Computed values

According to ωB97X-D3(BJ), gaseous Ir(EtCp)(C2H4)2⁻ (doublet, anion of: (ethylcyclopentadienyl)bis(ethylene)iridium) (remark: the ion is at best metastable) has a lowest Hirshfeld spin population on one ethylene ligand of 0.09 and a highest Hirshfeld spin population on one ethylene ligand of 0.10.